DFT results

Task: estimate the r²SCAN ΔSCF on r²SCAN+rVV10 geometries result for a C atom (in C6H18HfN3; bonded to 3 H and N; one of 6 alike) of the adsorbed product of the step N-H* + Hf(NMe2)4 → N-Hf(NMe2)3* + HNMe2 on fully NH-covered TiN(111), with NH on the N sites that continue the bulk lattice (adsorption density 1.08 nm⁻²) (remark: its lab check passed, but had no case like this; an idealized termination; the product may have lower forms; the hole is probably overscreened in this small cell).
Answer: C 1s core-level binding energy relative to EF (calibrated against one experimental peak) 285.87 eV

Task: estimate the ωB97M-V//ωB97X-D3(BJ) result for gaseous PdCpF (name: (cyclopentadienyl)fluoropalladium).
Answer: palladium 4d content of the orbital containing the added electron in the relaxed negative ion 52 %, carbon 2p content of the orbital containing the added electron in the relaxed negative ion 34 %, fluorine 2p content of the orbital containing the added electron in the relaxed negative ion 5 %, residual weight of the relaxed anion's extra-electron orbital after projecting out the occupied free-atom shells 4 % and excess-electron orbital RMS radius (optimised anion) 1.8 Å

Task: estimate the LDA result for wurtzite AlN containing 33.3 at.% lutetium relative to total cations (zero stress, single Al32Lu16N48 SQS, homogeneous polarization switching via the nonpolar h-BN-like phase) (remark: not checked against measurements).
Answer: ΔEsw (switching barrier) 126.9 meV per formula unit, ΔE between final and initial polarization states, E_final − E_initial, with dopants kept on their original sites 1.9 meV per formula unit and ½ΔP on switching, c-axis component 109.4 μC cm⁻²

Task: estimate the B2GP-PLYP-D3(BJ)//ωB97X-D3(BJ) result for WO2F → WO2 + F (gas phase) (remark: not checked against measurements).
Answer: BDE at 0 K 6.23 eV